Calculated properties

single Rh adatom at an Zn-substituted B-type step of Rh(111), with every second edge atom replaced by Zn | transition-state theory on PBEsol (remark: the same calculation in r2SCAN+rVV10 missed its lab check on barriers; the adatom is metastable, as it's lower once it enters or rearranges the surface; the added element's arrangement is assumed; the prefactor is assumed, and may be tenfold off) | step-down rate per path via exchange with a step-edge atom at 25 °C: 1.6e+06 s⁻¹ | step-down rate per path via exchange with a step-edge atom at 100 °C: 2.8e+07 s⁻¹ | step-down rate per path via exchange with a step-edge atom at 250 °C: 7e+08 s⁻¹ | step-down rate per path via exchange with a step-edge atom at 400 °C: 4.2e+09 s⁻¹
single Cu adatom at an Al-substituted B-type step of Cu(111), with every second edge atom replaced by Al | transition-state theory on RPBE with r²SCAN+rVV10's prefactor (remark: the same calculation in r2SCAN+rVV10 missed its lab check on barriers; the added element's arrangement is assumed; the prefactor is assumed, and may be tenfold off; only a scale, as the barrier is under 3 kT) | step-down rate per path via exchange with a step-edge atom at 400 °C: 1.7e+11 s⁻¹
single Ir adatom at an Ru-substituted B-type step of Ir(111), with every second edge atom replaced by Ru | transition-state theory on RPBE with PBEsol's prefactor (remark: the same calculation in r2SCAN+rVV10 missed its lab check on barriers; the added element's arrangement is assumed; the prefactor is assumed, and may be tenfold off) | step-down rate per path via exchange with a step-edge atom at 25 °C: 210 s⁻¹ | step-down rate per path via exchange with a step-edge atom at 100 °C: 22000 s⁻¹ | step-down rate per path via exchange with a step-edge atom at 250 °C: 4.5e+06 s⁻¹ | step-down rate per path via exchange with a step-edge atom at 400 °C: 8.5e+07 s⁻¹
single adatom of Ta at a step of type A (square microfacet) on Co(0001) | transition-state theory on RPBE (remark: the same calculation in r2SCAN+rVV10 missed its lab check on barriers; the prefactor is assumed, and may be tenfold off; only a scale, as the barrier is under 3 kT) | step-down rate per path via exchange with a step-edge atom at 400 °C: 1.5e+11 s⁻¹
Ta monomer at a close-packed step on Mo(110) | transition-state theory on PBEsol with r²SCAN+rVV10's prefactor (remark: the same calculation in r2SCAN+rVV10 missed its lab check on barriers; the prefactor is assumed, and may be tenfold off) | step-down rate per path via exchange with a step-edge atom at 25 °C: 22 s⁻¹ | step-down rate per path via exchange with a step-edge atom at 100 °C: 3300 s⁻¹ | step-down rate per path via exchange with a step-edge atom at 250 °C: 980000 s⁻¹ | step-down rate per path via exchange with a step-edge atom at 400 °C: 2.3e+07 s⁻¹
single adatom of Cu at a step of type A (square microfacet) on Al(111) | transition-state theory on PBEsol with r²SCAN+rVV10's prefactor (remark: the same calculation in r2SCAN+rVV10 missed its lab check on barriers; the prefactor is assumed, and may be tenfold off; only a scale, as the barrier is under 3 kT) | step-down rate per path via exchange with a step-edge atom at 25 °C: 2.4e+12 s⁻¹ | step-down rate per path via exchange with a step-edge atom at 100 °C: 2.4e+12 s⁻¹ | step-down rate per path via exchange with a step-edge atom at 250 °C: 2.5e+12 s⁻¹ | step-down rate per path via exchange with a step-edge atom at 400 °C: 2.5e+12 s⁻¹
homoepitaxial Ru adatom at the A step of Ru(0001) (square microfacet, Ti in every third edge site) | transition-state theory on RPBE with PBEsol's prefactor (remark: the same calculation in r2SCAN+rVV10 missed its lab check on barriers; the adatom is metastable, as it's lower once it enters or rearranges the surface; the added element's arrangement is assumed; the prefactor is assumed, and may be tenfold off) | step-down rate per path via exchange with a step-edge atom at 25 °C: 400000 s⁻¹ | step-down rate per path via exchange with a step-edge atom at 100 °C: 9.9e+06 s⁻¹ | step-down rate per path via exchange with a step-edge atom at 250 °C: 3.8e+08 s⁻¹ | step-down rate per path via exchange with a step-edge atom at 400 °C: 2.9e+09 s⁻¹